Calculated properties

DFT (r2SCAN) predicts that monoclinic Na₂BeB₂O₅ [C2, No. 5] has a crystal density of 2.24 g cm⁻³ and an atomisation energy per atom of 5.71 eV atom⁻¹.
DFT (r2SCAN) predicts that orthorhombic lanthanum nickel phosphide LaNi₅P₃ [Cmcm, No. 63] has a crystal density of 7.25 g cm⁻³, a decomposition energy ΔEd (compound minus competing phases) of -77 meV atom⁻¹, an atomisation energy per atom of 5.01 eV atom⁻¹ and a DOS at EF of 0.64 per eV per atom.
DFT (r2SCAN) gives hexagonal calcium lutetium nickel arsenide CaLuNi₂As₂ [P6₃/mmc, No. 194] a crystal density of 7.31 g cm⁻³, a decomposition energy ΔEd (compound minus competing phases) of 0 meV atom⁻¹, an atomisation energy per atom of 4.59 eV atom⁻¹ and a DOS at EF of 0.32 per eV per atom.
DFT (r2SCAN) predicts that trigonal Lu₄YB₂N₂ [P3̄m1, No. 164] has a crystal density of 9.47 g cm⁻³, a decomposition energy ΔEd (compound minus competing phases) of 88 meV atom⁻¹, an atomisation energy per atom of 5.91 eV atom⁻¹ and a DOS at EF of 0.43 per eV per atom.
DFT (PBEsol) gives hexagonal strontium arsenide SrAs [P6̄m2, No. 187] a crystal density of 4.52 g cm⁻³ and a DOS at EF of 0.04 per eV per atom.
DFT (r2SCAN) predicts that orthorhombic actinium germanide AcGe [Cmcm, No. 63] has a crystal density of 8.23 g cm⁻³, a decomposition energy ΔEd (compound minus competing phases) of 48 meV atom⁻¹, an atomisation energy per atom of 4.49 eV atom⁻¹ and a DOS at EF of 0.61 per eV per atom.
DFT (r2SCAN) predicts that hexagonal lithium yttrium silicide LiYSi [P6̄m2, No. 187] has a crystal density of 3.47 g cm⁻³, a decomposition energy ΔEd (compound minus competing phases) of 62 meV atom⁻¹, an atomisation energy per atom of 4.06 eV atom⁻¹ and a DOS at EF of 0.20 per eV per atom.
DFT (r2SCAN) predicts that cubic lithium technetium oxide LiTcO₄ [Fd3̄m, No. 227] has a crystal density of 3.49 g cm⁻³, a decomposition energy ΔEd (compound minus competing phases) of 51 meV atom⁻¹ and an atomisation energy per atom of 4.94 eV atom⁻¹.
DFT (PBEsol) gives orthorhombic yttrium zinc carbide Y₃ZnC [Cmcm, No. 63] a crystal density of 5.24 g cm⁻³ and a DOS at EF of 1.22 per eV per atom.
DFT (r2SCAN) predicts that tetragonal Na₁₃C₄F₁₂ [P4/mmm, No. 123] has a crystal density of 2.36 g cm⁻³, a decomposition energy ΔEd (compound minus competing phases) of 129 meV atom⁻¹ and an atomisation energy per atom of 4.21 eV atom⁻¹.
In the lab, BaTi2O5 (monoclinic, C2) shows a density of 5.2 g/cm³ (single crystal). r²SCAN+rVV10 gives monoclinic barium titanium oxide BaTi₂O₅ [C2/m, No. 12] a crystal density of 5.17 g cm⁻³, a decomposition energy ΔEd (compound minus competing phases) of 8 meV atom⁻¹ and an atomisation energy per atom of 6.74 eV atom⁻¹.
DFT (r2SCAN) gives orthorhombic Ba₂Ge₂HF [Amm2, No. 38] a crystal density of 4.96 g cm⁻³, an atomisation energy per atom of 3.96 eV atom⁻¹ and a DOS at EF of 0.296 per eV per atom.
DFT (r2SCAN) gives FeGeSe2 [Pc] a crystal density of 4.94 g cm⁻³, a decomposition energy ΔEd (compound minus competing phases) of 52 meV atom⁻¹ and an atomisation energy per atom of 3.67 eV atom⁻¹.
DFT (r2SCAN) gives NbNi5Ga4 [P4/nmm] a crystal density of 8.90 g cm⁻³, a decomposition energy ΔEd (compound minus competing phases) of 54 meV atom⁻¹, an atomisation energy per atom of 4.45 eV atom⁻¹ and a DOS at EF of 0.52 per eV per atom.
r²SCAN+rVV10 gives tetragonal ThNCl [P4/nmm, No. 129] a crystal density of 8.10 g cm⁻³, a decomposition energy ΔEd (compound minus competing phases) of -327 meV atom⁻¹ and an atomisation energy per atom of 6.67 eV atom⁻¹.
DFT (r2SCAN) predicts that tetragonal Th-Pd-Zn compound Th₄PdZn [I422, No. 97] has a crystal density of 11.44 g cm⁻³, a decomposition energy ΔEd (compound minus competing phases) of 6 meV atom⁻¹, an atomisation energy per atom of 5.22 eV atom⁻¹ and a DOS at EF of 1.15 per eV per atom.